When hexagonal W2SeS3 [P63/mmc, #194] is calculated with r²SCAN+rVV10, the mass per unit volume is 8.00 g/cm3, the energy above the convex hull of competing phases is 1 meV per atom and the crystal binding energy relative to isolated atoms is 5.61 eV/atom.

When PtInSn [F-43m] is calculated with r²SCAN+rVV10, the mass per unit volume is 10.86 g/cm3, the energy above the convex hull of competing phases is -8 meV per atom, the crystal binding energy relative to isolated atoms is 4.64 eV/atom and the total density of states (TDOS) at E_F is 0.30 per eV per atom.

When cubic AlAs is calculated with r²SCAN, the mass per unit volume is 3.70 g/cm3, the energy above the convex hull of competing phases is -626 meV per atom and the crystal binding energy relative to isolated atoms is 3.86 eV/atom. Experimentally, it has a density of 3.76 g/cm³ (cubic, 300 K) and a cohesive energy of 179 kcal/mol, or 3.88 eV per atom (zincblende).

When Sr2La2Mg2TaSbO12 [R3] is calculated with HSE, the mass per unit volume is 6.56 g/cm3 and the energy above the convex hull of competing phases is 13 meV per atom.

When hexagonal Mg2Co3Ni9P7 [P-6, #174] is calculated with r²SCAN, the mass per unit volume is 6.57 g/cm3, the energy above the convex hull of competing phases is 14 meV per atom, the crystal binding energy relative to isolated atoms is 4.51 eV/atom and the total density of states (TDOS) at E_F is 0.52 per eV per atom.

We ran r²SCAN on tetragonal NaNi5Ge3 [P4/mmm, #123] and found that its mass per unit volume is 7.29 g/cm3, its energy above the convex hull of competing phases is 22 meV per atom, its crystal binding energy relative to isolated atoms is 4.24 eV/atom and its total density of states (TDOS) at E_F is 0.47 per eV per atom.

We ran r²SCAN on monoclinic IrBiSb [P21/c, #14] and found that its mass per unit volume is 12.19 g/cm3, its energy above the convex hull of competing phases is -17 meV per atom and its crystal binding energy relative to isolated atoms is 4.25 eV/atom.

When Ca2Sc8Pt9 [I4/mmm] is calculated with r²SCAN, the mass per unit volume is 10.03 g/cm3, the energy above the convex hull of competing phases is 27 meV per atom, the crystal binding energy relative to isolated atoms is 5.82 eV/atom and the total density of states (TDOS) at E_F is 0.51 per eV per atom.

We ran r²SCAN on tetragonal CuPdVO6 [P42nm, #102] and found that its mass per unit volume is 5.87 g/cm3, its energy above the convex hull of competing phases is 105 meV per atom and its crystal binding energy relative to isolated atoms is 4.50 eV/atom.

When tetragonal MgZnSi2P4 [I-4, #82] is calculated with LAK, the mass per unit volume is 2.76 g/cm3 and the energy above the convex hull of competing phases is 11 meV per atom.

We ran r²SCAN+U on triclinic FeGa3O6 [P-1, #2] and found that its mass per unit volume is 5.62 g/cm3 and its energy above the convex hull of competing phases is 37 meV per atom.

We ran r²SCAN+rVV10 on Sr2BeSb2 [Pnma] and found that its mass per unit volume is 4.67 g/cm3, its energy above the convex hull of competing phases is 14 meV per atom and its crystal binding energy relative to isolated atoms is 3.58 eV/atom.

We ran r²SCAN on Ta2Nb4SbS7 [Pm] and found that its mass per unit volume is 6.17 g/cm3, its crystal binding energy relative to isolated atoms is 5.69 eV/atom and its total density of states (TDOS) at E_F is 0.36 per eV per atom.

We ran r²SCAN on hexagonal V3GaC2 [P63/mmc, #194] and found that its mass per unit volume is 6.31 g/cm3, its energy above the convex hull of competing phases is -4 meV per atom, its crystal binding energy relative to isolated atoms is 5.95 eV/atom and its total density of states (TDOS) at E_F is 0.57 per eV per atom.

When cubic IrSbTe [P213, #198] is calculated with r²SCAN+rVV10, the mass per unit volume is 11.06 g/cm3, the energy above the convex hull of competing phases is -100 meV per atom and the crystal binding energy relative to isolated atoms is 4.78 eV/atom. When it is measured, the density is 11.2 g/cm³ (pyrite type, 298 K, ordered, X-ray density).

We ran r²SCAN on tetragonal CoCu2Ga7 [P4/mnc, #128] and found that its mass per unit volume is 7.66 g/cm3, its energy above the convex hull of competing phases is 54 meV per atom, its crystal binding energy relative to isolated atoms is 3.32 eV/atom and its total density of states (TDOS) at E_F is 0.27 per eV per atom.

We ran r²SCAN on rhombohedral La2YThN4 [R-3m, #166] and found that its mass per unit volume is 7.86 g/cm3, its energy above the convex hull of competing phases is 33 meV per atom, its crystal binding energy relative to isolated atoms is 6.34 eV/atom and its total density of states (TDOS) at E_F is 0.21 per eV per atom.

We ran r²SCAN+rVV10 on triclinic MnZn5In11AlSn6Sb24 [P1, #1] and found that its mass per unit volume is 5.61 g/cm3, its energy above the convex hull of competing phases is 18 meV per atom, its crystal binding energy relative to isolated atoms is 2.89 eV/atom and its total density of states (TDOS) at E_F is 0.00 per eV per atom.

When CuAl [Pnma] is calculated with r²SCAN, the mass per unit volume is 5.67 g/cm3, the crystal binding energy relative to isolated atoms is 3.95 eV/atom and the total density of states (TDOS) at E_F is 0.205 per eV per atom. When CuAl (η, C2/m) is measured, the density is 5.31 g/cm³.

When tetragonal Ta6Ni16Ga4Ge3 [I4/mmm, #139] is calculated with r²SCAN, the mass per unit volume is 11.49 g/cm3, the energy above the convex hull of competing phases is 22 meV per atom, the crystal binding energy relative to isolated atoms is 5.38 eV/atom and the total density of states (TDOS) at E_F is 0.52 per eV per atom.

When PdInTe4 [P2/m] is calculated with r²SCAN+rVV10, the mass per unit volume is 7.49 g/cm3, the energy above the convex hull of competing phases is 50 meV per atom, the crystal binding energy relative to isolated atoms is 3.15 eV/atom and the total density of states (TDOS) at E_F is 0.36 per eV per atom.

We ran r²SCAN+rVV10 on tetragonal Sr4SbTe2Br [I4/mmm, #139] and found that its mass per unit volume is 4.61 g/cm3, its energy above the convex hull of competing phases is 10 meV per atom and its crystal binding energy relative to isolated atoms is 4.02 eV/atom.

We ran r²SCAN on monoclinic Y7Ga16Sb [Cm, #8] and found that its mass per unit volume is 6.04 g/cm3, its energy above the convex hull of competing phases is 94 meV per atom, its crystal binding energy relative to isolated atoms is 3.81 eV/atom and its total density of states (TDOS) at E_F is 0.31 per eV per atom.

When orthorhombic Sr4LaThW4N12 [Cmmm, #65] is calculated with r²SCAN, the mass per unit volume is 8.37 g/cm3, the energy above the convex hull of competing phases is -16 meV per atom, the crystal binding energy relative to isolated atoms is 6.06 eV/atom and the total density of states (TDOS) at E_F is 0.22 per eV per atom.